First-principles data

compound  space group  method  mean density of states in a window of roughly ±0.4 eV centred on E<sub>F</sub> [states/eV per atom]
AgPt<sub>12</sub>Mg<sub>3</sub>  P4/mmm, no. 123  HSE06  0.612